## amorphous InGaZnO4, interstitial H (charge 0; as H on metal; nearest metals Zn at 1.8 Å, Zn at 2.4 Å, Ga at 2.4 Å, In at 2.5 Å and In at 2.9 Å)
LAK on r²SCAN geometries results
remark: not checked against measurements; a learned potential made the glass; this form is never the stable one in HSE06
In, Ga and H hyperfine-induced ESR width (SD of the full spectrum about its centre): 19.3 mT
RMS field spread σ_B of the whole In, Ga and H EPR hyperfine pattern about its center of gravity (largest single-nucleus contribution excluded): 10.4 mT
spin participation ratio (as a fraction of a cell of about 170 atoms): 0.041

## amorphous In-Ga-Zn-O (In:Ga:Zn = 1:3:2), O vacancy holding one H (charge 0; as H on metal; the missing O was bonded to 2 Ga and 1 Zn; nearest metals Zn at 1.4 Å, Ga at 1.9 Å, Ga at 2.3 Å, Zn at 3.1 Å and Zn at 3.7 Å)
r2SCAN results
remark: not checked against measurements; a learned potential made the glass; this form is never the stable one in HSE06
In, Ga and H hyperfine-induced ESR width (SD of the full spectrum about its centre): 53.6 mT
RMS field spread σ_B of the whole In, Ga and H EPR hyperfine pattern about its center of gravity (largest single-nucleus contribution excluded): 4.1 mT
spin participation ratio (as a fraction of a cell of about 170 atoms): 0.044

## amorphous In-Ga-Zn-O (In:Ga:Zn = 5:1:3), O vacancy (charge +1; the missing O was bonded to 2 In, 1 Ga and 1 Zn; nearest metals Ga at 2.1 Å, In at 2.2 Å, In at 2.5 Å, Zn at 2.5 Å and In at 3.5 Å)
LAK on r²SCAN geometries results
remark: not checked against measurements; a learned potential made the glass; the structure isn't a minimum in HSE06; it may ionize in a larger cell; this form is never the stable one in HSE06
In, Ga and H hyperfine-induced ESR width (SD of the full spectrum about its centre): 78.2 mT
RMS field spread σ_B of the whole In, Ga and H EPR hyperfine pattern about its center of gravity (largest single-nucleus contribution excluded): 43.8 mT
spin participation ratio (as a fraction of a cell of about 170 atoms): 0.104

## amorphous In-Ga-Zn oxide (In:Ga:Zn = 10:1:1), O vacancy (charge +1; the missing O was bonded to 3 In; nearest metals In at 1.7 Å, In at 2.1 Å, In at 2.7 Å, In at 3.0 Å and In at 3.5 Å)
LAK on r²SCAN geometries results
remark: not checked against measurements; a learned potential made the glass; the structure isn't a minimum in HSE06; this form is never the stable one in HSE06
In, Ga and H hyperfine-induced ESR width (SD of the full spectrum about its centre): 314.7 mT
RMS field spread σ_B of the whole In, Ga and H EPR hyperfine pattern about its center of gravity (largest single-nucleus contribution excluded): 29.5 mT
spin participation ratio (as a fraction of a cell of about 180 atoms): 0.045

## amorphous In-Ga-Zn-O (In:Ga:Zn = 5:1:6), interstitial H (charge 0; as H on metal; nearest metals Ga at 1.8 Å, Zn at 2.6 Å, Zn at 2.7 Å, Ga at 2.7 Å and In at 3.1 Å)
HSE06 on r²SCAN geometries results
remark: not checked against measurements; a learned potential made the glass; this form is never the stable one in HSE06
In, Ga and H hyperfine-induced ESR width (SD of the full spectrum about its centre): 17.7 mT
RMS field spread σ_B of the whole In, Ga and H EPR hyperfine pattern about its center of gravity (largest single-nucleus contribution excluded): 7.8 mT
spin participation ratio (as a fraction of a cell of about 160 atoms): 0.021

## amorphous ternary oxide containing gallium and zinc in a mole ratio of 1 to 5, O vacancy holding one H (charge 0; as H on metal; the missing O was bonded to 1 Ga and 2 Zn; nearest metals Zn at 1.8 Å, Zn at 2.1 Å, Zn at 2.7 Å, Zn at 2.8 Å and Ga at 2.8 Å)
HSE06 on r²SCAN geometries results
remark: not checked against measurements; a learned potential made the glass; the structure isn't a minimum in HSE06; this form is never the stable one in HSE06
In, Ga and H hyperfine-induced ESR width (SD of the full spectrum about its centre): 44.8 mT
RMS field spread σ_B of the whole In, Ga and H EPR hyperfine pattern about its center of gravity (largest single-nucleus contribution excluded): 1.2 mT
spin participation ratio (as a fraction of a cell of about 150 atoms): 0.046

## amorphous-phase Ga2O3, O vacancy (charge +1; the missing O was bonded to 3 Ga; nearest metals Ga at 1.7 Å, Ga at 1.7 Å, Ga at 2.5 Å, Ga at 3.1 Å and Ga at 3.1 Å)
LAK on r²SCAN geometries results
remark: not checked against measurements; a learned potential made the glass; this form is never the stable one in HSE06
In, Ga and H hyperfine-induced ESR width (SD of the full spectrum about its centre): 90.4 mT
RMS field spread σ_B of the whole In, Ga and H EPR hyperfine pattern about its center of gravity (largest single-nucleus contribution excluded): 32.3 mT
spin participation ratio (as a fraction of a cell of about 180 atoms): 0.037

## amorphous ternary oxide containing indium and gallium in a mole ratio of 1 to 2, O vacancy (charge +1; the missing O was bonded to 2 In and 1 Ga; nearest metals Ga at 1.9 Å, In at 2.1 Å, In at 2.7 Å, Ga at 3.5 Å and Ga at 3.5 Å)
HSE06 on r²SCAN geometries results
remark: not checked against measurements; a learned potential made the glass; this form is never the stable one in HSE06
In, Ga and H hyperfine-induced ESR width (SD of the full spectrum about its centre): 166.3 mT
RMS field spread σ_B of the whole In, Ga and H EPR hyperfine pattern about its center of gravity (largest single-nucleus contribution excluded): 49.3 mT
spin participation ratio (as a fraction of a cell of about 180 atoms): 0.039

## amorphous In-Ga-Zn-O (In:Ga:Zn = 1:3:6), O vacancy (charge +1; the missing O was bonded to 4 Zn; nearest metals Zn at 1.8 Å, Zn at 2.1 Å, Zn at 2.7 Å, Zn at 2.8 Å and Ga at 3.5 Å)
LAK on r²SCAN geometries results
remark: not checked against measurements; a learned potential made the glass; this form is never the stable one in HSE06
In, Ga and H hyperfine-induced ESR width (SD of the full spectrum about its centre): 11.3 mT
RMS field spread σ_B of the whole In, Ga and H EPR hyperfine pattern about its center of gravity (largest single-nucleus contribution excluded): 4.6 mT
spin participation ratio (as a fraction of a cell of about 150 atoms): 0.054

## amorphous In-Ga-Zn-O (In:Ga:Zn = 2:1:2), interstitial H (charge 0; as H on metal; nearest metals Zn at 1.7 Å, Ga at 3.0 Å, Zn at 3.4 Å, In at 3.4 Å and In at 3.5 Å)
HSE06 on r²SCAN geometries results
remark: not checked against measurements; a learned potential made the glass; the structure isn't a minimum in HSE06; this form is never the stable one in HSE06
In, Ga and H hyperfine-induced ESR width (SD of the full spectrum about its centre): 19.2 mT
RMS field spread σ_B of the whole In, Ga and H EPR hyperfine pattern about its center of gravity (largest single-nucleus contribution excluded): 4.6 mT
spin participation ratio (as a fraction of a cell of about 160 atoms): 0.029

## amorphous ternary oxide containing gallium and zinc in a mole ratio of 5 to 1, interstitial H (charge 0; with a neutral H atom or a hole on O)
LAK on r²SCAN geometries results
remark: not checked against measurements; a learned potential made the glass; such forms are almost never the stable ones
standard deviation of the full EPR spectrum due to In, Ga and H hyperfine coupling, averaged over 5 sites: 20.9 mT
narrowest overall EPR linewidth (standard deviation) from In, Ga and H hyperfine interactions across 5 sites: 19.7 mT
square root of the second central moment of the full In, Ga and H EPR hyperfine pattern, maximum over 5 sites: 21.5 mT
1σ spread of ΔB_rms for the full ESR pattern from In, Ga and H hyperfine splittings (5 sites): 0.7 mT

## amorphous ternary oxide containing indium and gallium in a mole ratio of 2 to 1, O vacancy (charge +1; the missing O was bonded to 3 In and 1 Ga; nearest metals In at 1.9 Å, In at 2.1 Å, Ga at 2.2 Å, In at 2.7 Å and Ga at 3.3 Å)
HSE06 on r²SCAN geometries results
remark: not checked against measurements; a learned potential made the glass; this form is never the stable one in HSE06
In, Ga and H hyperfine-induced ESR width (SD of the full spectrum about its centre): 385.6 mT
RMS field spread σ_B of the whole In, Ga and H EPR hyperfine pattern about its center of gravity (largest single-nucleus contribution excluded): 89.4 mT
spin participation ratio (as a fraction of a cell of about 180 atoms): 0.039

## amorphous ternary oxide containing gallium and zinc in a mole ratio of 1 to 2, O vacancy (charge +1; the missing O was bonded to 1 Ga and 3 Zn; nearest metals Zn at 2.0 Å, Zn at 2.1 Å, Zn at 2.3 Å, Zn at 3.0 Å and Ga at 3.0 Å)
HSE06 on r²SCAN geometries results
remark: not checked against measurements; a learned potential made the glass; this form is never the stable one in HSE06
In, Ga and H hyperfine-induced ESR width (SD of the full spectrum about its centre): 1.4 mT
RMS field spread σ_B of the whole In, Ga and H EPR hyperfine pattern about its center of gravity (largest single-nucleus contribution excluded): 0.8 mT
spin participation ratio (as a fraction of a cell of about 160 atoms): 0.060

## amorphous In-Zn oxide (In:Zn = 1:3), O vacancy holding two H (charge +1; as two H on metals; the missing O was bonded to 2 In and 2 Zn; nearest metals Zn at 1.8 Å, Zn at 2.4 Å, In at 2.5 Å, In at 2.6 Å and Zn at 2.7 Å)
LAK on r²SCAN geometries results
remark: not checked against measurements; a learned potential made the glass; the structure isn't a minimum in HSE06; this form is never the stable one in HSE06
In, Ga and H hyperfine-induced ESR width (SD of the full spectrum about its centre): 12.9 mT
RMS field spread σ_B of the whole In, Ga and H EPR hyperfine pattern about its center of gravity (largest single-nucleus contribution excluded): 9.2 mT
spin participation ratio (as a fraction of a cell of about 150 atoms): 0.083

## amorphous Ga-Zn oxide (Ga:Zn = 2:1), O vacancy (charge +1; the missing O was bonded to 3 Ga; nearest metals Ga at 1.5 Å, Ga at 2.0 Å, Ga at 2.9 Å, Zn at 3.4 Å and Ga at 3.5 Å)
HSE06 on r²SCAN geometries results
remark: not checked against measurements; a learned potential made the glass; this form is never the stable one in HSE06
In, Ga and H hyperfine-induced ESR width (SD of the full spectrum about its centre): 59.1 mT
RMS field spread σ_B of the whole In, Ga and H EPR hyperfine pattern about its center of gravity (largest single-nucleus contribution excluded): 38.5 mT
spin participation ratio (as a fraction of a cell of about 170 atoms): 0.042

## amorphous In-Ga-Zn oxide (In:Ga:Zn = 1:1:2), interstitial H (charge 0; as H on metal; nearest metals Zn at 1.7 Å, Ga at 2.0 Å, Zn at 2.3 Å, Ga at 2.5 Å and Ga at 3.4 Å)
LAK on r²SCAN geometries results
remark: not checked against measurements; a learned potential made the glass; the structure isn't a minimum in HSE06; this form is never the stable one in HSE06
In, Ga and H hyperfine-induced ESR width (SD of the full spectrum about its centre): 15.1 mT
RMS field spread σ_B of the whole In, Ga and H EPR hyperfine pattern about its center of gravity (largest single-nucleus contribution excluded): 6.6 mT
spin participation ratio (as a fraction of a cell of about 160 atoms): 0.040